Calculated properties

Calculations on the (11$\bar{2}$0) surface plane of trigonal hafnium tantalum niobium carbide (HfTaNbC$_{3}$) in #156 (9.5 Å thick) with DFT-PBE (remark: doubtful: it includes the strain energy of another functional's geometry) yield a surface formation energy of 3.43 J m⁻².
Calculations on Heusler MnFe$_{2}$Si (110) (5.8 Å thick) with DFT (LDA) yield an average nearest-neighbor distance of 2.320 angstrom, a slab thickness between the outermost nuclei of 3.946 angstrom and a smallest interatomic separation of 2.277 angstrom.
Calculations on a substitutional Ge impurity at the Al site in a sheet of aluminium trichloride (12.5% Ge doping) with DFT-PBE yield a height difference Δz between the highest and lowest atoms of 2.791 angstrom, an average distance from the impurity site to the 6 nearest atoms of 2.489 angstrom and an areal strain based on area per atom of 1.624 %.
With DFT-PBE, we obtain for hexagonal LiY$_{3}$S$_{3}$TeSe in #174 a heat of formation of -1.47 eV atom⁻¹.
With DFT-PBEsol, we obtain for the (110) surface plane of tetragonal tantalum niobium carbide (TaNbC$_{2}$) in #123 (4.4 Å thick) an E$_{vac}$ − E$_{F}$ of 3.44 eV.
Calculations on a substitutional Pt impurity at the Ir site in hexagonal Li-Ir compound LiIr in #187 (1 of 18 replaced) with DFT-PBE (remark: doubtful: it includes the strain energy of another functional's geometry) yield a substitution energy of -0.65 eV.
Calculations on orthorhombic PdSeS in #29 with DFT-PBE yield a volume per atom of 23.2 Å^3/atom.
Calculations on a substitutional In impurity at the Ge site (next to 1 Ge and 3 Si) in monoclinic Ge$_{2}$Si$_{3}$ in #12 (1 of 12 replaced) with DFT-r2SCAN (remark: doubtful) yield a substitution energy of 1.00 eV.
With DFT-r2SCAN, we obtain for orthorhombic barium strontium titanium oxide (Ba$_{2}$SrTi$_{3}$O$_{9}$) in #65 a heat of formation of -3.46 eV atom⁻¹.
Calculations on Cs3P2Cl9 in P-3m1 with DFT-r2SCAN yield an a-axis lattice constant of 7.407 angstrom and a unit-cell parameter c of 8.880 angstrom.
Calculations on the (11-20) surface of Al4BiAs2Sb in R3m (10.7 Å film) with DFT-PBE yield an EA of 4.31 eV.
Calculations on antifluorite dipotassium hexachloroplatinate in #225 with DFT-PBE (remark: doubtful: it includes the strain energy of another functional's geometry) yield a heat of formation of -1.26 eV atom⁻¹. In experiments on it, the formation enthalpy is -1259 kJ/mol (298 K).
With WC, we obtain for gold (111) (9.6 Å thick) a density of states within about 0.2 eV of the Fermi energy of 0.318 states/eV per atom.
With DFT-PBE, we obtain for a neutral Ti vacancy (site 2 of 2) in orthorhombic zirconium titanium oxide (ZrTi$_{3}$O$_{8}$) in #65 (24-atom host supercell, chemical potentials taken from the elemental phases) (remark: doubtful: it includes the strain energy of another functional's geometry) a defect formation energy of 14.89 eV.
Calculations on the (11$\bar{2}$0) surface plane of rhombohedral vanadium nickel fluoride (VNiF) in #160 (5.2 Å thick) with DFT-PBE yield a surface formation energy of 1.17 J m⁻².
With DFT-r2SCAN, we obtain for a (110)-oriented film of strontium calcium fluoride (SrCa$_{2}$F$_{6}$) (roughly 10 Å in thickness, corresponding to a {111} face of the cubic parent) a VBM depth below vacuum of 8.29 eV.